Q: What does r2SCAN meta-GGA give for BaAc4NiS4 (space group Pmmn)?
A: The magnetic moment is 0.00 μB per atom.